According to r2SCAN and PBEsol+U, Zn₂GaCr₃Se₈ (R3̄m) has a frequency of the strongest IR mode of 264 cm⁻¹, an IR intensity of the most intense mode of 1214 km/mol, a total integrated IR intensity of 2674 km/mol and a maximum polar LO phonon wavenumber of 296 cm⁻¹.